First-principles data

Sn2GeSi (P3m1), -0.75% biaxial strain in the (11-20) plane / mBEEF / calculated band gap: 0.0 eV
SiGe (Pmma, no. 51) / Tersoff (force field) / volume: 21 Å³/atom
HfCu₂In (Fm3̄m, no. 225) / PBEsol / calculated band gap: 0.0 eV
MoSi₅C₆ (P3m1, no. 156) / PBEsol / elastic constant C33: 510.4 GPa / elastic constant C44: 117.1 GPa / Poisson's ratio (Hill average): 0.224 / longitudinal speed of sound in a polycrystal: 10.33 km/s / transverse speed of sound in a polycrystal: 6.158 km/s / elastic Debye temperature: 920.6 K
Sc₂RuNi (P4/mmm, no. 123) / HSEsol / calculated band gap: 0.0 eV
BaCd₅ (P6/mmm, no. 191) / HSE06 / formation energy: -0.3 eV/atom
Hg₄Se₃S (Amm2, no. 38), -4.5% uniaxial strain along [010] / N12 / volume: 30 Å³/atom
Ca4GeS5 (I4) / PBEsol / hole mass (harmonic mean over directions): 0.598 m_e / shear modulus (Hill average): 38.55 GPa / Young's modulus (Hill average): 94.98 GPa / elastic constant C11: 130.2 GPa / elastic constant C12: 31.21 GPa
As4Se3Te3 (Cm) / rVV10 (remark: without LO-TO splitting) / highest zone-center phonon frequency: 211 cm-1
Hf₂S₄Br₃Cl (P1, no. 1) / rVV10 (remark: doubtful) / mean electron effective mass: 2.66 m_e
Hf₂ZrNbN₄ (P3m1, no. 156) / r2SCAN / density: 10.81 g/cm³ / mean distance to the nearest neighbour: 2.240 Å / lattice constant a: 3.106 Å / lattice constant c: 10.98 Å / mean distance from the Zr site to its 6 nearest neighbours: 2.292 Å
Co2AuIn (P4/mmm) / PBEsol+DMFT / calculated band gap: 0.0 eV